Computed values

zincblende gallium arsenide (F-43m, #216), complex formed by an O-on-As substitution and a Ga vacancy (OAs–VGa), charge -1, spin 1/2, about Cs symmetry, nucleus: As with 4 Ga at 2.45 to 2.47 Å, 4.16 Å from the atom with the most spin, mean of 2 alike, the higher in isotropic coupling's size of 2 such; r2SCAN on HSE06 geometries (remark: the isotropic part lacks core polarization; in a test radical the isotropic part was over 25% off the all-electron value); ⁷⁵As isotropic hfcc 13.0 MHz; axial component T of the As-75 hyperfine tensor (A∥ = a_iso + 2T) 10.6 MHz
BF3 on an amorphous Al2O3 film surface with [OH] = 7.2 nm⁻², molecularly adsorbed at 0.90 per nm²; r2SCAN+rVV10 (remark: not checked against measurements; one small patch, and a learned potential made the glass; the surface is metastable, as it has a lower form; a bond of the surface opens); adsorption energy (negative if bound) -1.81 eV
Cu2O(100) with 5.6 bridging OH/nm² (model of native copper oxide), reaction OH* + H2 → H* + H2O, supercell area of 1.43 nm²; HSE06-D3(BJ)//r2SCAN+rVV10 (remark: not checked against measurements; the gaseous product is hardly bound there); reaction energy to the adsorbed products, relative to the separated reactants 0.52 eV
InGaZnO4 in the amorphous phase, O atom (bonded to 1 In and 2 Zn; 1.63 Å from the defect) at interstitial H (charge -1; as a hydroxyl; nearest metals In at 2.4 Å, Zn at 2.5 Å, Ga at 2.6 Å, Zn at 2.9 Å and In at 3.0 Å); r²SCAN (remark: not checked against measurements; a learned potential made the glass; the structure isn't a minimum in HSE06; it may ionize in a larger cell; metals trap two of the electrons, and in HSE06 such forms are almost never as stable as charge +1; without the cell's charged background, about 0.2 eV higher per unit of positive charge; with the core hole its sign may differ); initial-state O 1s binding energy relative to the average for oxygen in the defect-free film -0.41 eV; O 1s binding energy shift without final-state effects, relative to the same atom in the absence of the defect 0.31 eV
aluminum-terminated (110) face of theta-phase CuAl2 after adsorption of one sulfur atom per cell, cut with its top layer 1.35 Å above the next (Al) layer, termination variant 1, 163 Å² surface cell; PBEsol + Boltzmann transport (remark: the same calculation in r2SCAN missed its lab check on pure metals); surface diffuseness 1 − p (0 = fully specular) 0.494; surface-scattering contribution to the resistivity–thickness product per surface, thick-film limit, averaged over current directions 6.16 μΩ cm nm; (ρ_film − ρ0)·t/2 for a thick film with two identical surfaces, j ∥ [001] 5.44 μΩ cm nm; (ρ_film − ρ0)·t/2 for a thick film with two identical surfaces, j ∥ [1-10] 6.90 μΩ cm nm; diffuse surface scattering cross section per defect 19.0 Å²; added resistivity × thickness versus the clean surface, scaled to one defect per nm² 2.38 μΩ cm nm
(10-14) surface of MgCl2, reaction Mg(Me2amd)* + Cl* + H(Me2amd)(g) → Mg(Me2amd)2* + HCl(g) (Me2amd = N,N'-dimethylacetamidinate) at a top Mg atom (originally bonded to 5 Cl), cell area 1.56 nm²; HSE06-D3(BJ)//r2SCAN+rVV10 (remark: not checked against measurements); ΔE_rxn for the ligand-uptake step 0.53 eV
a-HfO2 with an OH site density of 6.7 sites/nm², BCl3 adsorbed, supercell area of 1.19 nm²; transition-state theory on rev-vdW-DF2//r2SCAN+rVV10 (remark: not checked against measurements; includes a surface proton's move; one patch of a glass that a learned potential made); Arrhenius desorption activation energy of the intact molecule at 250 °C 1.91 eV; decadic logarithm of the molecular desorption rate constant in s⁻¹ at 150 °C -5.4; decadic logarithm of the molecular desorption rate constant in s⁻¹ at 250 °C -1.0; decadic logarithm of the molecular desorption rate constant in s⁻¹ at 350 °C 1.9; decadic logarithm of the molecular desorption rate constant in s⁻¹ at 450 °C 4.0
CH3F adsorbed on Al/Rh-terminated RhAl(110); r2SCAN+rVV10//rev-vdW-DF2 (remark: the same calculation in rev-vdW-DF2 missed its lab check on binding energies); free energy of adsorption with harmonic vibrational contributions at 200 °C and 10 Pa 0.72 eV; free energy of adsorption with harmonic vibrational contributions at 300 °C and 10 Pa 0.92 eV; free energy of adsorption with harmonic vibrational contributions at 400 °C and 10 Pa 1.11 eV
amorphous InGaZnO_x (In/Ga/Zn molar ratio 1/3/6), O atom (bonded to 1 Ga and 2 Zn at 1.84 to 1.98 Å), pristine, quenched model 3; r²SCAN (remark: such values missed their lab check; a learned potential made the glass); ¹⁷O C_Q 4.20 MHz; asymmetry parameter η of the electric field gradient tensor 0.27
ferroelectric LiNbO3 (R3c), interstitial Si; r²SCAN (remark: the guest may have taken a host atom's site); Bader charge of the Si atom in charge state +4 3.32 e
elementary step CH2C(O)CHCHCHCH* + O* → CH2C(O)CHCCHCH* + OH* on Rh(111); RPBE//rev-vdW-DF2; reaction barrier referenced to the separately adsorbed reactants 1.62 eV
amorphous InGaZnO_x (In/Ga/Zn molar ratio 3/1/1), In atom (with a share of the trapped electrons; neighbours O at 2.17, 2.19, 2.22 and 2.28 Å; nearest metal In at 2.80 Å; 1.95 Å from the defect) at an O vacancy (charge 0; the missing O was bonded to 3 In; nearest metals In at 1.7 Å, In at 2.0 Å, In at 2.6 Å, Zn at 3.3 Å and In at 3.6 Å); r2SCAN ΔSCF (remark: not checked against measurements; a learned potential made the glass); core-electron binding energy shift ΔCEBE of In 3d from the In mean in the defect-free film -0.31 eV
adsorbed Ir(CH2CHCH2) on Ir(111); RPBE//rev-vdW-DF2 (remark: the same calculation in rev-vdW-DF2 missed its lab check); formation energy relative to Ir(s), CH4(g) and H2(g) 3.53 eV
CuAu-I AlGaAs2, interstitial Cu atom (Cu_i), ordered alloy, chemical potentials referenced to the elemental phases; HSE (remark: a lower state may be missing; not checked against measurements); defect formation energy with EF halfway between the VBM and CBM 1.25 eV; most stable charge state with the Fermi level at midgap 1 e; defect formation energy ΔHD,q (q = +1, EF = EV) 0.32 eV; defect formation energy ΔHD,q (q = 0, EF = EV) 2.00 eV
polar orthorhombic (Pca21) HfO2 with uncompensated vacancies on 4.69% of the O sites, stress-free, Hf32O61 cell; r2SCAN+rVV10; effective coordination number of Hf 6.4; mean bond length of hafnium atoms 2.127 Å; effective coordination number of O 3.4; mean bond length of oxygen atoms 2.126 Å
an adlayer of Me-amd on Ni(111), 0.85 nm² cell, Me-amd: N,N'-dimethylacetamidinate; optB88-vdW//rev-vdW-DF2 (remark: not checked against measurements); adlayer energy of formation normalized per adsorbate, 1.2 adsorbates per nm², reference gases CH4, NH3 and H2 3.05 eV; adlayer energy of formation normalized per adsorbate, 2.4 adsorbates per nm², reference gases CH4, NH3 and H2 3.10 eV; adlayer energy of formation normalized per adsorbate, 3.5 adsorbates per nm², reference gases CH4, NH3 and H2 3.37 eV
an isolated pair of neutral F and Co atoms, lowest electronic state found, relative to the separate atoms; scalar-relativistic r2SCAN (remark: not checked against measurements); interatomic potential energy U(r) at r = 0.4 Å 951.6 eV; interatomic potential energy U(r) at r = 0.45 Å 658.6 eV; interatomic potential energy U(r) at r = 0.5 Å 464.0 eV; interatomic potential energy U(r) at r = 0.6 Å 244.7 eV
the gas-phase reaction BH3 → BH + H2; ωB97M-V//PBE0-D3(BJ) (remark: not checked against measurements); enthalpy change of the reaction at 298 K 353.9 kJ/mol; ΔG_rxn at 298 K and 1 bar 320 kJ/mol; ΔG_rxn at 500 K and 1 bar 296 kJ/mol; ΔG_rxn at 700 K and 1 bar 271 kJ/mol
Pca2₁ Hf0.5Zr0.5O2 with 12.5% Ti on the cation sites, 0 GPa, Hf14Zr14Ti4O64 quasirandom supercell, single configuration; GGA-PBEsol (remark: not checked against measurements); ε∞ (mean) 5.61
Si2N2O (amorphous surface, NH2: 1.7 nm⁻², OH: 3.4 nm⁻², NH: 3.4 nm⁻²), band of the antisymmetric N-H stretch of NH2 bonded to Si (2 modes per cell), simulation cell of 1.2 nm²; r2SCAN+rVV10 (remark: one small patch, and a learned potential made the glass); bond length averaged over the stretching bonds 1.011 Å; interatomic force constant along the bond axis, from the Cartesian Hessian 42.2 eV/Å²
monoclinic Al-Mo compound Al8Mo3 (C2/m, #12), Al vacancy (VAl), unit cell angle β = 101°; r²SCAN (remark: not checked against measurements; the path runs obliquely to this direction); migration volume ΔVm along [001] 2.1 Å^3; harmonic TST attempt frequency (Vineyard) for hops along c 9.5 THz; modulus of the saddle-point imaginary phonon frequency for c-axis migration 4.7 THz
cyclo[CH2CH2CH2CH2CH2CH2]* → cyclo[CH2CH2CH2CH2CH2CH]* + H* on N/Ti-terminated TiN(100); r2SCAN+rVV10//rev-vdW-DF2 (remark: not checked against measurements); surface reaction energy ΔE, each adsorbate in its own cell 0.83 eV
near-interface N dangling bond back-bonded to three Ga atoms in HfO2/GaN(0001), 1.1 Å into the GaN from interface 2, the N face, (000-1), of GaN against HfO2, total charge 0, reaction: N• + H2 → N-H + H; RPBE (remark: one path at one site in one model; the released atom ends up bonded, not free; no saddle lies above both ends; not checked against measurements); ETS − EFS 0.90 eV
vacant O site near the boundary between non-crystalline ZrO2 and non-crystalline Al2O3, distance to interface 2 = 5.2 Å, in a-Al2O3, Al coordination number 3, EF − E_VBM(a-ZrO2) = 0, μ from the O2 molecule; HISS (remark: one site in one model; a lower structure may be missing; not checked against measurements); formation energy (q = +2) -2.31 eV
a-SiO2 with an OH site density of 4.1 sites/nm², CF3COOH adsorbed, 10 Pa gas pressure, 1.45 nm² cell; transition-state theory on HSE06-D3(BJ)//r2SCAN+rVV10 (remark: not checked against measurements; one patch of a glass that a learned potential made; the slab has a lower form); log10 θeq of the intact molecule at 250 °C, neglecting reactions -5.1
diamond cubic silicon (Fd-3m, #227), complex formed by Au at a substitutional site and N at a substitutional site (AuSi–NSi), charge +1, spin 1/2, about C1 symmetry, nucleus: Si with 4 Si at 2.35 to 2.36 Å, 3.76 Å from the atom with the most spin; HSE (remark: the isotropic part lacks core polarization); smallest-magnitude principal value of the ²⁹Si hyperfine tensor -11.8 MHz; ²⁹Si hyperfine parameter A2 (principal values ordered by magnitude) -12.5 MHz; ²⁹Si HF tensor principal value Aii (largest in magnitude) -26.5 MHz
beta-Ga2O3 (C2/m), Fe on Ga's site next to interstitial H, charge +1, spin 5/2, on the Ga site with 6 O at a mean 2.00 Å, about Cs symmetry, nucleus: H with 1 O at 1.05 Å, part of the defect, 2.49 Å from the atom with the most spin; r2SCAN on HSE06 geometries; A_iso(¹H) -0.27 MHz; ¹H dipolar hyperfine coupling T (A∥ = a_iso + 2T) 4.46 MHz; integrated spin magnetization in the atom's Voronoi volume 0.002 electrons
formation of the F⁺ fragment ion from gaseous CoOF2⁺ by neutral loss of CoOF; ωB97M-V//ωB97X-D3(BJ) (remark: not checked against measurements; unsure, as CCSD(T) disagrees; spin-contaminated; lacks the spin-orbit correction); ΔE of dissociation at 0 K 8.24 eV
cubic nickel monoaluminide (Pm-3m, #221), off-center F on the Ni site; RPBE + defect scattering theory (remark: not checked against measurements); residual resistivity per atomic percent in the dilute limit 10.2 μΩ cm per at.%
monoclinic (P21/c) Hf0.5Zr0.5O2 with Zn on 3.12% of the cation sites and compensating vacancies on 1.56% of the O sites, stress-free, one quasi-random Zr16Hf15ZnO63 cell; r2SCAN+rVV10; average clamped static dielectric constant 18.4; smallest principal component of the clamped static dielectric tensor 15.3; intermediate principal component of the static permittivity tensor (clamped) 19.2; maximum principal static dielectric constant, strain-clamped 20.5
isolated Hf atom on a suspended pristine 1H-MoSe2 monolayer; rev-vdW-DF2 on r2SCAN+rVV10 geometries (remark: not checked against measurements; the top is a crossing of two electronic states; a lower path may be missing; the highest hop lies on one face, not in the crossing; assumes that the spin changes freely; a lower state that displaces an atom of the sheet isn't counted); penetration barrier through the sheet from the most stable site 1.47 eV
electron-induced dipolar dissociation of gaseous S(OH)2 into S(OH)⁺ and OH⁻; PBE0-D3(BJ)//ωB97X-D3(BJ) (remark: not checked against measurements); thermochemical threshold at 0 K 10.86 eV